Within r²SCAN+rVV10, a wurtzite-phase AlN (0001) layer between two grounded Ru (0001) contacts (10 cation planes thick, hcp Ru strained to fit the film, abrupt single-domain model, at the interface that the polarization points toward) (remark: not checked against measurements) is found to have a number of contacts from film Al to electrode Ru, normalized by interface area of 24.0 per nm², a shortest distance from a film aluminum atom to an electrode ruthenium atom of 2.66 Å and an average Al(film)–Ru(electrode) contact distance of 2.85 Å.